Computed values

We ran DFT-HSE06 on MgWRh2 in P4/mmm and found that its average DOS within approximately ±0.2 eV of the Fermi level is 0.487 states/eV per atom and its Fermi velocity averaged over the Fermi surface is 6.459 10⁵ m/s.
We ran revTPSS on Cu2VTeS3 in Cm (+0.75% biaxial strain in the (001) plane) and found that its average DOS within approximately ±0.2 eV of the Fermi level is 0.550 states/eV per atom.
When SnSi2 in Imma (-0.75% biaxial strain in the (001) plane) is calculated with DFT-r2SCAN, the average DOS within approximately ±0.2 eV of the Fermi level is 0.094 states/eV per atom, the strain energy is 1.124 meV/atom and the mean in-plane stress (negative in compression) is -0.937 GPa.
When rhombohedral InGa$_{3}$AsSb$_{3}$ in R3m, no. 160 is calculated with OFR2, the average DOS within approximately ±0.2 eV of the Fermi level is 0.050 states/eV per atom.